Computed values

| Compound | Symmetry | System | Theory | Result | measured |
|---|---|---|---|---|---|
| spinel CuCr2S4 | - | started as I41/amd | DFT-LDA | mean density of states in a window of roughly ±0.4 eV centred on EF 0.464 states/eV per atom; spin polarization near the Fermi level 76.98 %; largest single-site spin moment (m_max) 2.638 μ_B | - |
| Hf3TiCN3 | P4mm | +1% biaxial strain in the (110) plane | DFT (PBE) | mean density of states in a window of roughly ±0.2 eV centred on EF 0.330 states/eV per atom; E_strain 4.073 meV/atom; average in-plane stress (tensile positive) 5.580 GPa | - |
| zinc blende InP | F-43m | - | DFT-LDA | lattice parameter a 5.832 Å; mass per unit volume 4.881 g/cm3; average nearest-neighbor distance 2.525 Å | a = 5.87 Å (300 K), density = 4.78 g/cm³ (zincblende) |
| Ni12HgAl3 | P4/mmm | - | DFT (PBE) | mass per unit volume 8.661 g/cm3; average nearest-neighbor distance 2.516 Å; lattice parameter a 3.614 Å; c-axis length 14.47 Å; average of the 12 shortest interatomic distances from the Hg site 2.643 Å | - |
| ordered ScGa0.5Al0.5S3 | R3 | +1% uniaxial strain along [0001] | PET-OMAD-S+D3(BJ) (machine-learned potential) | average volume per atom 18.7 A^3/atom | - |
| MoReSe4 | P-6m2 | at 1.5 GPa | rev-vdW-DF2 | lattice parameter a 3.272 Å; c-axis length 12.67 Å; mass per unit volume 8.453 g/cm3; average nearest-neighbor distance 2.533 Å; distance from selenium to the closest atom in its first coordination shell 2.533 Å; longest Se bond length in the first coordination shell 2.533 Å | - |
| Co3Ag | Imm2 | +3% shear strain between [001] and [010] | EAM (force field) | E_strain 0.307 meV/atom; shear component of the stress tensor 0.259 GPa | - |
| zinc-blende AlAs | F-43m | +1.2% uniaxial strain along [001] | DFT (PBE) | harmonic average of the effective mass of holes over crystal directions 0.238 m0; E_strain 0.760 meV/atom; uniaxial normal stress (compression negative) 0.891 GPa | - |